Calculated properties

Crystal & Space group & Functional & Phonon free energy F$_{ph}$(50 K) [meV per atom] & Phonon free energy F$_{ph}$(100 K) [meV per atom] & Phonon free energy F$_{ph}$(200 K) [meV per atom] & Phonon free energy F$_{ph}$(298 K) [meV per atom] & Phonon free energy F$_{ph}$(600 K) [meV per atom] & Phonon free energy F$_{ph}$(1000 K) [meV per atom] \\
\hline
monoclinic C$_{12}$H$_{24}$CaCl$_{2}$N$_{6}$O$_{7}$ & C2 & r2SCAN+rVV10 & 211 & 210 & 203 & 192 & 140 & 34 \\
orthorhombic BaMgZnS$_{3}$ & Cmcm & r2SCAN & 34 & 30 & 12 & -17 & -147 & -378 \\
tetragonal cobalt difluoride & P4$_{2}$/mnm & r2SCAN+U & 50 & 48 & 37 & 17 & -84 & -276 \\
monoclinic LaCuMgSe$_{3}$ & P2$_{1}$/m & r2SCAN & 25 & 20 & -2 & -36 & -184 & -440 \\
CrSnRuO6 & P42nm & r2SCAN+U & 74 & 73 & 66 & 53 & -22 & -176 \\
Rb2LiCoH6 & P-3m1 & r2SCAN & 133 & 130 & 120 & 105 & 34 & -105 \\
CuV2O6 & P-1 & r2SCAN & 75 & 74 & 65 & 49 & -33 & -197 \\
orthorhombic LaNi$_{2}$AsN & Cmcm & r2SCAN & 38 & 35 & 20 & -6 & -127 & -345 \\
trigonal CaMn$_{2}$Sb$_{2}$ & P$\bar{3}$m1 & r2SCAN+rVV10 & 25 & 20 & -3 & -37 & -186 & -442 \\
tetragonal MnFe$_{2}$Co$_{3}$ & P4/mmm & r2SCAN & 44 & 43 & 32 & 12 & -91 & -287 \\
monoclinic LaAgSe$_{2}$ & P2$_{1}$/c & r2SCAN+rVV10 & 20 & 14 & -14 & -52 & -216 & -492 \\
orthorhombic tellurium trioxide & Pnna & r2SCAN & 78 & 77 & 69 & 56 & -20 & -174 \\